DFT results

Y5ZnGa2 in I4/mcm, No. 140 | r2SCAN meta-GGA | bulk modulus K: 58 GPa
Y3Ga5 in Pnma | r2SCAN meta-GGA | bulk modulus K: 77 GPa